Computed values

| Formula | System | Functional | Remark | Result |
|---|---|---|---|---|
| transition state of the gas-phase reaction Al(CH3CH(CH3)O)(CH3)2 + HOSiH2OSiH2OH → Al(OSiH2OSiH2OH)(CH3CH(CH3)O)(CH3) + CH4 | singlet path, step 1 of 2; path: direct proton transfer from the second OH; second reactant: a molecular model of a pair of neighbouring silanols; surface modeled: silica | ωB97X-D3(BJ) | - | imaginary frequency magnitude 1232 cm^-1; length of the additional Al-O bond between the two reactants 1.86 Å; order of the additional aluminum-oxygen bond between the two reacting species from Mayer analysis 0.64; length of the additional Al-H bond between the two reactants 1.82 Å; order of the additional aluminum-hydrogen bond between the two reacting species from Mayer analysis 0.16; sum of Hirshfeld atomic charges Σq over the fragment from reactant 1 0.08 e |
| amorphous 1:3:6 indium-gallium-zinc oxide | metal with a share of the trapped electrons at an O vacancy holding one H (charge -1; with two electrons trapped on metals) | HSE06 on r²SCAN geometries | such values missed their lab check; a learned potential made the glass; most sites may ionize in a larger cell; some sites include a lasting rearrangement of the glass; most sites are probably less stable than at charge +1 | absolute ⁶⁷Zn C_Q (mean of 9 sites where that metal is Zn) 29.7 MHz; ⁶⁷Zn C_Q magnitude (min of 9 Zn sites) 9.5 MHz; largest absolute ⁶⁷Zn quadrupole coupling constant C_Q among 9 sites occupied by Zn 50.9 MHz; 1σ variation over 9 Zn sites in the unsigned ⁶⁷Zn NMR quadrupolar coupling C_Q 14.7 MHz |
| aqueous [SeO4]²⁻ | tetrahedral, singlet | ωB97M-V/SMD//B3LYP-D4 with 12 explicit outer waters | - | average net IAO charge on all outer waters combined -0.58 e |
| SiH3SiH2 adsorbed on Si-terminated Mo3Si(110) | - | rev-vdW-DF2 | an adsorbate has partly split | Bader charge on the adsorbate (net) -0.42 e; change in work function due to adsorption of one adsorbate per 1.35 nm² -0.13 eV; ω$_{max}$ of the adsorbate (harmonic) 2136 cm^-1 |
| complex of Ga(CH$_3$)$_2$Cl with Al(CH$_3$)$_3$ formed when Ga(CH$_3$)$_3$ and Al(CH$_3$)$_2$Cl exchange ligands in the gas phase | in the singlet electronic state | PW6B95-D3(BJ)//ωB97X-D3(BJ) | not checked against measurements | 298 K enthalpy referenced to the isolated reactants -71.5 kJ mol⁻¹ |
| the gas-phase dissociation MoCl2(CO)3⁻ → MoCl2(CO)2⁻ + CO | - | ωB97M-V//ωB97X-D3(BJ) | not checked against measurements | fragmentation energy at 0 K 1.18 eV |
| isolated Sc⁰–Kr⁰ atom pair | pair energy minus the sum of the isolated-atom energies, lowest state found | scalar-relativistic MP2 | not checked against measurements | interaction energy ΔE$_{int}$ at 0.9 Å 203.6 eV; interaction energy ΔE$_{int}$ at 1 Å 134.8 eV; interaction energy ΔE$_{int}$ at 1.1 Å 92.16 eV; interaction energy ΔE$_{int}$ at 1.2 Å 64.28 eV; interaction energy ΔE$_{int}$ at 1.3 Å 44.58 eV; interaction energy ΔE$_{int}$ at 1.4 Å 31.21 eV |
| gas-phase reaction Ti(NMe2)3(acac) → Ti(NMe2)3 + acac | acac: acetylacetonato | a collision-limit estimate on r²SCAN-D4//PBE0-D3(BJ) | not checked against measurements | upper-limit estimate of log10(k$_∞$ / s⁻¹) at T = 200 °C -27.4; upper-limit estimate of log10(k$_∞$ / s⁻¹) at T = 300 °C -19.0; upper-limit estimate of log10(k$_∞$ / s⁻¹) at T = 400 °C -13.0 |